{"formula": "monolayer PtSe2 on WSi2(110)", "xc": "r²SCAN+rVV10 with HSE06 band edges", "remark": "this method failed a lab check: a barrier's change between two contacts, against spectra", "n-type Schottky barrier [eV]": 0.883, "p-type Schottky barrier [eV]": 0.858}
{"formula": "orthorhombic ditungsten carbide (101) contact to rhombohedral indium monoselenide (0001)", "xc": "r²SCAN+rVV10 with HSE06 band edges", "remark": "this method failed a lab check: a barrier's change between two metals on one substrate", "n-type Schottky barrier [eV]": 0.361, "p-type Schottky barrier [eV]": 0.763}
{"formula": "rhombohedral barium titanate (11-20)/tetragonal CdZnTe2(100) [zincblende (110)] stack", "xc": "r²SCAN+rVV10 with HSE06 band edges", "VBO (BaTiO3 − CdZnTe2) [eV]": -2.41, "CBO (BaTiO3 − CdZnTe2) [eV]": -0.273}
{"formula": "hexagonal tungsten carbide (11-20)/trigonal Ag2BaS2(0001) junction, lattice match 2", "xc": "r²SCAN+rVV10", "shortest distance across the interface [Å]": 2.16, "interface dipole [eV]": 1.04}
{"formula": "trigonal titanium ditelluride (0001)/rhombohedral germanium telluride (11-20) junction", "xc": "r²SCAN+rVV10", "shortest distance across the interface [Å]": 3.28, "interface dipole [eV]": 0.292}
{"formula": "a-Si0.6Al0.4O1.8 deposited on 4H-SiC", "xc": "r²SCAN with hybrid band edges", "remark": "a learned potential made the glass", "VBO (barrier for holes from 4H-SiC into Si0.6Al0.4O1.8) [eV]": 3.51}
{"formula": "orthorhombic AlGaN2(010) [wurtzite (10-10)]/zircon-type yttrium orthovanadate (110) stack", "xc": "r²SCAN+rVV10 with HSE06 band edges", "VBO (AlGaN2 − YVO4) [eV]": 2.34, "CBO (AlGaN2 − YVO4) [eV]": 2.27}
{"formula": "cubic lanthanum aluminate (110)/rhombohedral TiNb3O6(10-11) stack", "xc": "r²SCAN+rVV10 with HSE06 band edges", "VBO (LaAlO3 − TiNb3O6) [eV]": -2.98, "CBO (LaAlO3 − TiNb3O6) [eV]": 0.539}
{"formula": "1T'-MoTe2(001)/hexagonal Al5C3N(0001) junction", "xc": "r²SCAN+rVV10", "shortest distance across the interface [Å]": 3.20, "interface dipole [eV]": 0.524}
{"formula": "β-Al0.5In0.25Ga1.25O3/β-Ga2O3 on β-Ga2O3(−201)", "xc": "a dielectric-dependent hybrid+SOC", "remark": "this method failed a lab check: barrier for holes", "VBO (β-Al0.5In0.25Ga1.25O3 − β-Ga2O3) [eV]": 0.148}
{"formula": "Ni(111) on NaTaO3(120) (orthorhombic perovskite structure)", "xc": "r²SCAN+rVV10", "remark": "this method failed a lab check: a work of adhesion's change between two substrates", "work of separation [J m-2]": 1.11, "W_ad (capped at 2γ_metal) [J m-2]": 1.11, "equilibrium wetting angle θ_eq [°]": 123}
{"formula": "I4/mcm Ni2B(101) on Fd-3m Si(110)", "xc": "r²SCAN+rVV10", "remark": "this method failed a lab check: work of separation", "work of separation [J m-2]": 3.79}
{"formula": "cubic zinc sulfide (100)/cubic cesium lead bromide (100) junction", "xc": "r²SCAN+rVV10", "work of separation [J m-2]": 0.650, "shortest distance across the interface [Å]": 2.44, "interface dipole [eV]": 0.453}
{"formula": "Cmcm BaPd(010) on Pnma SrY2O4(100), fit 3", "xc": "r²SCAN+rVV10 with HSE06 band edges", "remark": "this method failed a lab check: a barrier's change between two metals on one substrate", "n-type Schottky barrier [eV]": 1.24, "p-type Schottky barrier [eV]": 4.06}
{"formula": "bcc molybdenum(100)/cubic calcium oxide (100) junction", "xc": "r²SCAN+rVV10", "remark": "this method failed a lab check: work of separation", "work of separation [J m-2]": 1.28}
{"formula": "hexagonal sodium antimonide (0001)/rhombohedral alumina(0001) stack, lattice match 3", "xc": "r²SCAN+rVV10 with HSE06 band edges", "VBO (Na3Sb − Al2O3) [eV]": 3.58, "CBO (Na3Sb − Al2O3) [eV]": -3.73}
{"formula": "cubic ruthenium aluminide (110)/hexagonal titanium(0001) junction", "xc": "r²SCAN+rVV10", "work of separation [J m-2]": 5.24, "shortest distance across the interface [Å]": 2.32, "contact potential [eV]": 0.141}
{"formula": "SrCa2O3", "sg": "Immm", "xc": "HSE06", "calculated energy gap [eV]": 5.06}
{"formula": "cubic lanthanum tristannide (110)/Heusler Co2FeGa(110) junction, lattice match 2", "xc": "r²SCAN+rVV10", "work of separation [J m-2]": 2.08, "shortest distance across the interface [Å]": 2.52, "contact potential [eV]": -1.44}
{"formula": "pabstite (BaSnSi3O9)", "xc": "r2SCAN", "D_calc [g/cm^3]": 4.12, "energy relative to competing phases [meV atom⁻¹]": -28, "atomization energy per atom [eV per atom]": 6.07}
{"formula": "tetragonal Zr2Ni(101)/fcc copper(100) junction, lattice match 3", "xc": "r²SCAN+rVV10", "work of separation [J m-2]": 3.49, "shortest distance across the interface [Å]": 2.38, "contact potential [eV]": -0.962}
{"formula": "hexagonal hafnium(10-10) contact to β-Ba2TiO4(010)", "xc": "r²SCAN+rVV10 with HSE06 band edges", "remark": "this method failed a lab check: a barrier's change between two metals on one substrate", "n-type Schottky barrier [eV]": 1.05, "p-type Schottky barrier [eV]": 4.72}
{"formula": "P63/mmc Hf(0001) on Pnnm PtGe2(110)", "xc": "r²SCAN+rVV10", "work of separation [J m-2]": 3.32, "shortest distance across the interface [Å]": 2.63, "contact potential [eV]": 0.106}
{"formula": "orthorhombic palladium monosilicide (011)/rhombohedral bismuth selenide (0001) junction", "xc": "r²SCAN+rVV10", "remark": "this method failed a lab check: work of separation", "work of separation [J m-2]": 0.749}
{"formula": "orthorhombic Y3TaO7(100)/cubic ScNiSb(110) stack", "xc": "r²SCAN+rVV10 with HSE06 band edges", "VBO (Y3TaO7 − ScNiSb) [eV]": -3.85, "CBO (Y3TaO7 − ScNiSb) [eV]": 0.857}
{"formula": "hexagonal NdGa2(10-11)/tetragonal zinc cyanamide (100) junction", "xc": "r²SCAN+rVV10", "shortest distance across the interface [Å]": 2.34, "interface dipole [eV]": 0.842}
{"formula": "tetragonal copper zinc germanium selenide (001)/cubic gallium arsenide (100) stack", "xc": "r²SCAN+rVV10 with HSE06 band edges", "VBO (Cu2ZnGeSe4 − GaAs) [eV]": -0.820, "CBO (Cu2ZnGeSe4 − GaAs) [eV]": -1.33}
{"formula": "interface of calcium stannate with Ba0.5Sr0.5TiO3 (substrate: Ba0.5Sr0.5TiO3(001))", "xc": "a dielectric-dependent hybrid+SOC", "remark": "this method failed a lab check: barrier for electrons", "CBO (Ba0.5Sr0.5TiO3 − CaSnO3) [eV]": -0.645}
{"formula": "Pm-3m ThTe(111) on P42/mnm TiO2(101)", "xc": "r²SCAN+rVV10", "shortest distance across the interface [Å]": 2.17, "interface dipole [eV]": -1.78}
{"formula": "NaCl-type ThGe(100)/hexagonal niobium diboride (10-11) junction", "xc": "r²SCAN+rVV10", "work of separation [J m-2]": 2.67, "shortest distance across the interface [Å]": 2.41, "contact potential [eV]": -0.629}
{"formula": "hexagonal LiPd(0001)/α2-Ti3Al(0001) junction", "xc": "r²SCAN+rVV10", "work of separation [J m-2]": 4.15, "shortest distance across the interface [Å]": 2.40, "contact potential [eV]": 0.909}
{"formula": "rhombohedral magnesium titanate (10-14)/cubic rubidium hexachlorotellurate (110) stack", "xc": "r²SCAN+rVV10 with HSE06 band edges", "VBO (MgTiO3 − Rb2TeCl6) [eV]": -0.857, "CBO (MgTiO3 − Rb2TeCl6) [eV]": 1.33}